DFT results

compound & space group & system & theory & remark & substitution energy [eV] \\
\hline
ScZrTe & P4/nmm & W on the Sc site (W(Sc)), 1 of 8 replaced & r2SCAN+SOC & doubtful: it includes the strain energy of another functional's geometry & 3.96 \\
Mo2C & P-31m & Pb on the Mo site (Pb(Mo)), 1 of 18 replaced & r2SCAN & - & 4.14 \\
CaHf3Pd12 & P4/mmm & Y on the Hf site (Y(Hf)) (site 1 of 2), 1 of 6 replaced & r2SCAN & - & -0.01 \\
chalcopyrite AgAlSe2 & - & Sc on the Al site (Sc(Al)), 1 of 10 replaced & r2SCAN+rVV10 & - & -1.52 \\